Simulation summary

Calculations on a Si vacancy near the nitrided SiO2/4H-SiC interfaces on both polar faces (3.8 Å into the 4H-SiC from interface 2, the C face, (000-1), of 4H-SiC against nitrided SiO2, at a site bonded to 4 C) with hybrid DFT (HSE06) (remark: one site in one model; this method missed its lab check) yield an isotropic C-13 hyperfine parameter of the atom with the largest spin population, charge -2 of 65.0 MHz.